At the PET-OMat-S (machine-learned potential) level, Hg6S2SeTe3 [C2/m] (remark: without LO-TO splitting) shows a highest Γ-point phonon frequency of 136 cm-1.
According to MACE-MPA-0 (machine-learned potential), CaCsSbCl6 [P312, #149] (remark: without LO-TO splitting) has a highest Γ-point phonon frequency of 257 cm-1.
At the r2SCAN level, Sn2Pd5 [P4/mmm, #123] (remark: without LO-TO splitting) shows a highest Γ-point phonon frequency of 213 cm-1.
According to PET-OMAD-S+D3(BJ) (machine-learned potential), C2H7N3O2 [P-1, #2] (at a pressure of 3 GPa) (remark: without LO-TO splitting) has a highest Γ-point phonon frequency of 3137 cm-1.
At the PET-OMat-S (machine-learned potential) level, Ru2PdCu3Fe6 [P4/mmm, #123] (remark: without LO-TO splitting) shows a highest Γ-point phonon frequency of 253 cm-1.
According to PET-MAD-S 1.6 (machine-learned potential), Mg2Hf2C [R-3m, #166] (remark: without LO-TO splitting) has a highest Γ-point phonon frequency of 592 cm-1.
According to PET-MAD-S 1.6 (machine-learned potential), Ga2Ba3Ge2 [Immm, #71] (remark: without LO-TO splitting) has a highest Γ-point phonon frequency of 219 cm-1.
At the PET-OMat-S+D3(BJ) (machine-learned potential) level, C20H18F2N2O4 [P-1] (at 0.5 GPa) (remark: doubtful; without LO-TO splitting) shows a highest Γ-point phonon frequency of 3169 cm-1.
At the PET-OMat-S (machine-learned potential) level, Zn2CuBa [Cmcm, #63] (remark: without LO-TO splitting) shows a highest Γ-point phonon frequency of 185 cm-1.
At the PET-OMat-S (machine-learned potential) level, IrAsS [Pmn21, #31] (remark: without LO-TO splitting) shows a highest Γ-point phonon frequency of 379 cm-1.
At the PBEsol level, FeTi7N2 [Fm-3m, #225] (remark: not the ground state; without LO-TO splitting) shows a highest Γ-point phonon frequency of 654 cm-1.
At the PET-OMat-S (machine-learned potential) level, CdPbSeTe [P-4m2, #115] (remark: without LO-TO splitting) shows a highest Γ-point phonon frequency of 150 cm-1.